Computed values

| Compound | System | Theory | Remark | Oxygen K-edge XAS onset (0.25 Mb cross-section threshold) [eV] | E_centroid (O K-edge XAS, 528–548 eV) [eV] | Energy position of peak 1 of 3 in the O K-edge X-ray absorption near-edge structure [eV] | Position of the 2nd of 3 oxygen K-edge absorption peaks [eV] | Photon energy at the 3rd of 3 O K-edge absorption maxima [eV] |
|---|---|---|---|---|---|---|---|---|
| low-density amorphous structure of InGaZnO4 at 5.53 grams per cubic centimetre | O atom (neighbours Zn at 1.82 Å (which has 3 O), Zn at 1.90 Å (4 O), In at 2.14 Å (5 O)), defect-free, quenched sample 2, 1 eV broadening, energy scale calibrated to ZnO's measured peak | r2SCAN with half a core hole | such values missed their lab check; a learned potential made the glass | 531.56 | 538.85 | 533.5 | 536.5 | 543.6 |